| Compound | System | Method | Remark | Result |
|---|---|---|---|---|
| α-cristobalite SiO2(101) with 4.9 single silanols per nm² | reaction O-H* + BCl3 + NMe3 → O-BCl2* + NMe3·HCl (first ligand exchange), 1.63 nm² cell | r²SCAN+rVV10 | other bonds change too | equilibrium length of the product's newly created B-O bond 1.33 Å |
| hydroxylated ZnO(10-10) (wurtzite) with 3.0 terminal OH, 3.0 bridging OH and 3.0 H₂O per square nanometre | reaction O-H* + BCl3 → O-BCl2* + HCl (first ligand exchange), in-plane supercell area 1.34 nm² | r²SCAN+rVV10 | other bonds change too | formed B-O bond length in the final state (FS) 1.30 Å |